Task: estimate the r2SCAN+U result for Y2W2O7 in Imma, #74.
Answer: volume 12.5 Å³/atom

Task: estimate the r2SCAN+rVV10 result for La2PdAg2Bi4 in P4/nmm, #129.
Answer: magnetic moment 0.00 μB/atom

Task: estimate the DFT (r2SCAN) result for a SbO2(110) slab in Cc, #9.
Answer: surface energy 0.43 J/m2

Task: estimate the diffusion Monte Carlo on cohesion (with LDA's fixed nodes, against r2SCAN+rVV10) result for alpha-TeO2.
Answer: correction by diffusion Monte Carlo to the cohesive energy -0.35 eV per atom

Q: What does DFT (r2SCAN) give for PtAuO4 in R-3m, #166?
A: The formation energy is -0.26 eV/atom.

Q: What does DFT (r2SCAN) give for trigonal Mg3As2?
A: The shear modulus is 26 GPa and the Young's modulus is 69 GPa.

Task: estimate the DFT (r2SCAN) result for rutile-type MnF2.
Answer: relative energy of the fluorite form 34 meV per atom

Q: What does r2SCAN+rVV10 give for Cu2Hg2SnSe5 in P2_12_12, #18?
A: The formation energy is -0.30 eV/atom.

Q: What does r2SCAN+U+rVV10 give for Co2B6O9F3(NO3) in P3, #143 (remark: the magnetic order is undecided)?
A: The largest atomic moment is 2.65 μB, the magnetisation is 0.29 T and the lead of parallel spins over the best other order is 0.0 meV per magnetic atom.

Task: estimate the DFT (r2SCAN) result for YRhB2O6 in P2_1/c, #14.
Answer: volume 9.5 Å³/atom

Q: What does DFT (r2SCAN) give for a FeIr3(213) slab in I4/mmm, #139?
A: The work function is 4.94 eV.

Q: What does DFT (r2SCAN) give for CsZr3F13 in P63mc?
A: The bulk modulus is 41 GPa.

Q: What does DFT (r2SCAN) give for Ga5Ge2Bi in Pm?
A: The density is 6.28 g/cm³, the energy above competing phases is 113 meV/atom, the cohesive energy is 2.92 eV/atom and the states at Fermi level is 0.25 per eV per atom.

Q: What does r2SCAN+rVV10 give for Cd3ZnSe4 in P-43m?
A: The formation energy is -0.74 eV/atom.

Q: What does hybrid DFT (HSE06) give for MgW2MoN6 in P6_3/mmc, #194?
A: The theoretical band gap is 1.55 eV.

Task: estimate the PBE0 result for LiLuHf3Si4O16 in P1, #1.
Answer: theoretical band gap 7.50 eV

Task: estimate the r2SCAN+rVV10 result for Li5AsO in C2/m, #12.
Answer: density 2.45 g/cm³, energy above competing phases 26 meV/atom and cohesive energy 3.30 eV/atom

Q: What does r2SCAN+rVV10 give for a Tl3In2O5(OH)5(010) slab in Pmn2_1, #31?
A: The ionization potential is 5.89 eV.

Task: estimate the r2SCAN+rVV10 result for HgGe2Bi2 in P-3m1, #164.
Answer: formation energy 0.07 eV/atom

Q: What does DFT (r2SCAN) give for Ni2Pd5Sb in I4/mmm, #139?
A: The density is 10.99 g/cm³, the energy above competing phases is 71 meV/atom, the cohesive energy is 4.21 eV/atom and the states at Fermi level is 0.80 per eV per atom.

Task: estimate the DFT (r2SCAN) result for MnAlSi in I4mm, #107.
Answer: formation energy -0.28 eV/atom

Task: estimate the DFT (r2SCAN) result for VWCr2 in Cmme, #67.
Answer: magnetic moment 0.00 μB/atom

Task: estimate the r2SCAN+U result for LaMoO3 in R-3c, #167.
Answer: magnetic moment 0.00 μB/atom

Q: What does GW (G₀W₀@HSE06) give for Ca2ZnO3 in Cmc2_1, #36?
A: The theoretical band gap is 5.11 eV.

Q: What does r2SCAN+rVV10 give for a Sc2SnSb2S8(001) slab in C2/m, #12?
A: The surface energy is 0.16 J/m2.

Q: What does the learned potential PET-MAD, at its own relaxed structure and not DFT's give for Cu3O4 in P21/c?
A: The volume in a learned potential, at its own relaxed structure is 10.11 Å³ per atom, the formation energy in a learned potential, at its own relaxed structures is -0.686 eV per atom and the energy above rivals in a learned potential, at its own relaxed structures is -67 meV per atom.

Q: What does DFT (r2SCAN) give for CuSi3 in Cmcm, #63?
A: The magnetic moment is 0.00 μB/atom.

Q: What does r2SCAN+U give for KCuCl3 in Pnma, #62?
A: The shear modulus is 10 GPa and the Young's modulus is 26 GPa.

Task: estimate the PET-MAD, harmonic, on a structure that the potential relaxed and DFT didn't result for LaScC2 in C2/m, #12.
Answer: lowest optical phonon at Γ (negative if imaginary) by a learned potential 88 cm⁻¹, highest phonon at Γ without the LO shift by a learned potential 1540 cm⁻¹, lowest phonon among the waves that double the cell (negative if imaginary) by a learned potential 45 cm⁻¹, most imaginary phonon (negative, or 0 if there is none) by a learned potential 0 cm⁻¹, top of the phonon spectrum by a learned potential 1540 cm⁻¹ and mean phonon frequency by a learned potential 300 cm⁻¹

Task: estimate the r2SCAN+rVV10 result for RbLiMnTe2 in I-4m2, #119.
Answer: bulk modulus 23 GPa

Q: What does r2SCAN+rVV10 give for MnSc2HfSe6 in P31c, #159?
A: The density is 5.60 g/cm³, the energy above competing phases is 9 meV/atom and the cohesive energy is 5.11 eV/atom.

Q: What does DFT (r2SCAN) give for Ta2Mn3Fe in Cmcm?
A: The formation energy is -0.07 eV/atom.